Computed values

V5Fe5Si6 (vanadium iron silicide) (Amm2) by r²SCAN => plasma frequency ωp 1.90 eV, root mean square (RMS) electron velocity on the Fermi surface 1.75 ×10⁵ m/s, ρλ 25.6 ×10⁻¹⁶ Ω m², smallest principal plasma frequency 1.63 eV, plasma frequency along the direction where it is highest 2.31 eV, figure of merit ρλ along the optimal transport axis 18.2 ×10⁻¹⁶ Ω m²
TiTaMn2 (P4/mmm) by r²SCAN => mean Bader basin volume V_Bader of Ti 9.7 Å^3, mean Bader basin volume V_Bader of Ta 15.2 Å^3, mean Bader basin volume V_Bader of Mn 14.9 Å^3
Nb4SbS8 (P63/mmc) by r²SCAN => reflectivity (450 nm) 38 %, reflectivity (550 nm) 38 %, reflectivity (633 nm) 36 %, reflectivity (650 nm) 36 %
Sr2Pt4Sn3As (P-4m2) by r²SCAN => Sr 4d partial density of states at the Fermi level per eV per Sr atom 0.38, Pt 5d partial density of states at the Fermi level per eV per Pt atom 0.29, Sn 5s partial density of states at the Fermi level per eV per Sn atom 0.060, Sn 5p partial density of states at the Fermi level per eV per Sn atom 0.51, As 4s partial density of states at the Fermi level per eV per As atom 0.046, As 4p partial density of states at the Fermi level per eV per As atom 0.25
YMn3Si2 (yttrium manganese silicide) (C2/m) by r²SCAN => plasma frequency ωp 1.57 eV, root mean square (RMS) electron velocity on the Fermi surface 1.45 ×10⁵ m/s, ρλ 31.8 ×10⁻¹⁶ Ω m², smallest principal plasma frequency 1.44 eV, plasma frequency along the direction where it is highest 1.74 eV, figure of merit ρλ along the optimal transport axis 27.0 ×10⁻¹⁶ Ω m²
WCoP (tungsten cobalt phosphide) (P21/m) by r²SCAN => ε2 at 0.5 eV excluding the intraband (Drude) term 59, ε2 at 0.75 eV excluding the intraband (Drude) term 49, ε2 at 1 eV excluding the intraband (Drude) term 41, ε2 at 1.25 eV excluding the intraband (Drude) term 31, ε2 at 1.5 eV excluding the intraband (Drude) term 26, ε2 at 2 eV excluding the intraband (Drude) term 25
RbKZrBr6 (rubidium potassium zirconium bromide) (P-31c) by r2SCAN+rVV10 shifted to the HSE06 gap => refractive index for 589 nm light polarised normal to the c axis 1.84, refractive index n in the crystallographic c direction at λ = 589 nm 1.85
CuAl2-type dichromium boride by r²SCAN => chromium 3d occupation number per atom 5.1, band center ε_3d − EF of occupied Cr states -2.49 eV, boron 2p occupation number per atom 2.6, band center ε_2p − EF of occupied B states -4.46 eV
In3ZrCl7 (indium zirconium chloride) (Cm) by r2SCAN+rVV10 shifted to the HSE06 gap => theoretical optical absorption onset relative to Eg 0.09 eV, optical absorption edge at 10 μm⁻¹ (direct transitions only) 3.01 eV, α at 589 nm (direct transitions only) 0.00 per μm, ideal PCE at 0.5 μm absorber thickness (direct transitions only) 9.7 %
Rb2AgEuF6 (rubidium silver europium fluoride) (P-1) by r²SCAN => effective mass of electrons 9.70 m_0
TlAgCo2Cl6 (C2/c) by r2SCAN+U+rVV10 => volume per atom 25.2 A^3/atom
MgMo2O4 (magnesium molybdenum oxide) (Cm) by r2SCAN+U shifted to the HSE06 gap => theoretical optical absorption onset relative to Eg 1.20 eV, optical absorption edge at 10 μm⁻¹ (direct transitions only) 3.49 eV, α at 589 nm (direct transitions only) 0.087 per μm, ideal PCE at 0.5 μm absorber thickness (direct transitions only) 6.7 %
NaPu2Cl6 (sodium plutonium chloride) (P42/mnm) by r2SCAN+rVV10 => volume per atom 29.7 A^3/atom
Zr-Fe-Rh compound Zr4FeRh3 (P4/mmm) by r²SCAN => mean Bader charge on zirconium atoms 1.48 e, mean Bader charge on iron atoms -1.19 e, mean Bader charge on rhodium atoms -1.57 e
W5RhIr4 (P4/mmm) by r²SCAN => plasma frequency ωp 6.92 eV, root mean square (RMS) electron velocity on the Fermi surface 8.20 ×10⁵ m/s, ρλ 8.68 ×10⁻¹⁶ Ω m², smallest principal plasma frequency 5.72 eV, plasma frequency along the direction where it is highest 7.45 eV, figure of merit ρλ along the optimal transport axis 7.47 ×10⁻¹⁶ Ω m²
C18H13NO2 (P-1) by r2SCAN+rVV10 => effective mass of electrons 25.00 m_0